We ran r²SCAN with HSE06 band edges on gold in an interstitial position in wurtzite ZnO [P6₃mc] (remark: a lower state may be missing; a further charge may be stable) and found that its most positive stable charge is 1 e and its q_min (lowest stable charge state) is 0.00 e.